Computed values

Compound	Symmetry	Case	Functional	Result	lab value
ordered Mg$_{0.8}$Hg$_{0.2}$S$_{0.4}$Te$_{0.6}$	Cm	in the unit cell of Cd$_{4}$HgS$_{2}$Te$_{3}$	SCAN0	calculated minimum direct band gap 2.770 eV	-
Cs$_{2}$AgBr$_{7}$	I4/mmm	-	PBEsol	calculated minimum direct band gap 0.470 eV	-
ordered PbS$_{0.2}$Te$_{0.4}$Se$_{0.4}$	Imm2	uniaxial [010] strain of +0.5%	HSE06	calculated minimum direct band gap 0.797 eV	-
C$_{12}$H$_{10}$Cl$_{2}$ZnN$_{2}$O$_{4}$	P$\bar{1}$	-	GW (G0W0 from r2SCAN)	calculated minimum direct band gap 5.557 eV	-
LiHTe	Pmc2$_{1}$	-	rev-vdW-DF2	calculated minimum direct band gap 1.888 eV	-
NaAgC$_{2}$N$_{2}$	R$\bar{3}$m	-	LDA	calculated minimum direct band gap 2.047 eV	-
C$_{12}$H$_{10}$Cl$_{2}$CdN$_{2}$O$_{4}$	P$\bar{1}$	-	rVV10	calculated minimum direct band gap 2.364 eV	-
Li$_{2}$CuSbS$_{4}$	Pc	biaxially strained by -2% in the (001) plane	HSE06	calculated minimum direct band gap 2.164 eV; median of the energy distribution of optical transitions 6.654 eV	-
Bi2S3	Pccn	-	HSE06	calculated minimum direct band gap 2.417 eV	Bi2S3 (Pnma): smallest direct gap = 1.7 eV (electrodeposited film)
PtSSe	P3m1	-	r2SCAN+D3(BJ)	calculated minimum direct band gap 0.708 eV	-
AgGaTe2	I-42d	+1.5% biaxial strain in the (001) plane	PBEsol	calculated minimum direct band gap 0.235 eV	unstrained AgGaTe2 (chalcopyrite, I-42d): band gap = 1.32 eV (298 K, direct)
ordered Mg$_{0.5}$Zn$_{0.25}$Cd$_{0.25}$Se$_{0.25}$Te$_{0.75}$	Pm	-	rSCAN	calculated minimum direct band gap 1.923 eV	-